Simulation summary

crystal	space group	case	theory	remark	result
orthorhombic LaTa₃O₉ (lanthanum tantalum oxide)	Pnma, No. 62	H in an interstitial position (Hᵢ), under the most favorable growth conditions for the defect	r2SCAN with HSE06 band edges	-	E_form at the VBM (q = +1) -2.14 eV; E_form at the VBM (q = -1) 5.03 eV
zinc-blende Ge₀.₅Si₀.₅	-	Be-for-Ge substitution (BeGe), under the most favorable growth conditions for the defect	r2SCAN with HSE06 band edges	further charges may be stable	E_form at the VBM (q = 0) 2.31 eV; E_form at the VBM (q = -1) 2.34 eV; E_form at the VBM (q = -2) 2.47 eV